DFT results

Cu(CH₃C(O)CHC(CH₂)O)* on Cu(111)
functional: rev-vdW-DF2
remark: this method missed its lab check
ΔE_form (ref. Cu(s), CH₄(g), H₂O(g), H₂(g)): 6.06 eV

cyclo[CCH(O)CH2CH2CCHCHCH] adsorbed on Rh(211)
functional: r²SCAN+rVV10//rev-vdW-DF2
remark: the same calculation in rev-vdW-DF2 missed its lab check; the slab's lower magnetic state isn't used
E_f [H₂O(g)/CH₄(g)/H₂(g) reference]: 7.53 eV

self-trapped holes (peroxide, charge state +2) in amorphous In-Zn-O (In:Zn = 1:5), on atoms within a few Å of an O site at the top of the valence band, originally bonded to Zn at 1.88 Å, Zn at 2.01 Å, Zn at 2.06 Å, Zn at 2.09 Å, Fermi level at the conduction band minimum, against the perfect film
functional: HISS
remark: a learned potential made the glass; not checked against measurements, and a related check on crystals missed; one site in one model
formation energy at charge +2: 3.20 eV

Ta(CH3)3Cl adsorbed on Si-terminated TaSi2(10-12)
functional: rev-vdW-DF2
remark: this method missed its lab check; some starts fell apart, so it may be short-lived
ΔE_form (ref. Ta(s), CH₄(g), HCl(g), H₂(g)): 0.85 eV

Ti(N(CH3)2)2(HCl)(NH2) adsorbed on N/Ti-terminated TiN(100)
functional: optB88-vdW//rev-vdW-DF2
remark: the same calculation in rev-vdW-DF2 missed its lab check; some starts fell apart, so it may be short-lived
formation energy referenced to solid Ti and gas-phase CH₄, NH₃, HCl and H₂: -0.40 eV

H interstitial near the amorphous Hf₀.₅Zr₀.₅O₂/amorphous SiO₂ interface, 0.1 Å from interface 1 in a-Hf₀.₅Zr₀.₅O₂, bonded to 1 O for q = +1 and to 1 Hf for q = -1, E_F at the VBM of a-Hf₀.₅Zr₀.₅O₂, relative to H₂ molecules
functional: r²SCAN
remark: one site in one model; includes a wider rearrangement of the stack; not converged with the cell's size; not checked against measurements
formation energy of the defect with charge q = -1: 3.36 eV

Al(dmap)Cl adsorbed on Al-terminated θ-CuAl2(001), dmap: 1-dimethylamino-2-propoxide
functional: optB88-vdW//rev-vdW-DF2
remark: the same calculation in rev-vdW-DF2 missed its lab check
formation energy (against Al(s), CH4(g), H2O(g), NH3(g), HCl(g) and H2(g)): -0.04 eV

H interstitial near the amorphous HfO₂/amorphous SiO₂ interface, within amorphous SiO₂, 4.0 Å off interface 2, attached to 1 O in charge state q = +1, to 1 Si in charge state q = -1, electron chemical potential at the VBM of a-HfO₂, H₂ molecules as reference
functional: HSE
remark: one site in one model; its depth differs with its charge; not checked against measurements
formation energy of the defect with charge q = +1: -2.41 eV

RuH(PF2)(PF3) adsorbed on Ru(0001)
functional: rev-vdW-DF2
remark: this method missed its lab check
ΔE_form (ref. Ru(s), HF(g), PH₃(g), H₂(g)): -5.05 eV

interstitial O₂ in amorphous In-Ga-O (In:Ga = 1:1), at a site beside a void where it rests at charge 0 as a triplet O2 molecule, with O bonded to In at 2.43 Å, and O bonded to In at 2.42 Å, Fermi level at the conduction band minimum, against O2 gas
functional: DD-PBE0
remark: a learned potential made the glass; not checked against measurements, and a related check on crystals missed; without dispersion; one site in one model
formation energy at charge 0: 1.89 eV
formation energy at charge -1: 0.55 eV
formation energy at charge -2: 0.00 eV

atomic H adsorbed on Mo(110) precovered with 7.1 Cl per nm², 1.12 nm² cell
functional: RPBE//rev-vdW-DF2
remark: the same calculation in rev-vdW-DF2 missed its lab check on clean surfaces
ΔE_f (vs. H₂(g)): -0.10 eV
ΔΔE_ads vs. clean surface (positive = weaker binding): 0.48 eV

CH₃C(O)CC(CH₂)O adsorbate on Ir(211)
functional: rev-vdW-DF2
remark: this method missed its lab check
E_f [CH₄(g)/H₂O(g)/H₂(g) reference]: 4.22 eV